Computed values

crystal & functional & remark & result \\
\hline
H interstitial in an amorphous In-Zn mixed oxide (In:Zn = 1:5 by moles of metal) & hybrid DFT (HSE06) & a learned potential made the glass; not checked against measurements; only 9 of 24 sites gave a value; a larger cell would probably lower r2SCAN's barrier at most sites & std. dev. over sites of the lowest single-hop barrier, H from metal to hydroxyl, charge -1 0.22 eV \\
oxygen vacancy in low-density amorphous InGaZnO4 (5.24 g/cm³) & HSE06 (relaxed in HSE06) & a learned potential made the glass; not checked against measurements & site-to-site standard deviation of the minimum single-hop vacancy migration barrier, q = +2 0.30 eV \\
oxygen vacancy in 1:1:4 amorphous In-Ga-Zn oxide (In:Ga:Zn cation ratio) & hybrid DFT (HSE06) & a learned potential made the glass; not checked against measurements & site-to-site standard deviation of the minimum single-hop vacancy migration barrier, q = +2 0.32 eV \\
O vacancy with one H inside, in amorphous InZnO (cation ratio In:Zn = 5:1) & HSE06 (relaxed in HSE06) & a learned potential made the glass; not checked against measurements; only 10 of 21 sites gave a value; in r2SCAN it would probably ionise first at most sites & standard deviation of the minimum single-jump activation energy across sites (H hopping among metals, charge +1) 0.60 eV \\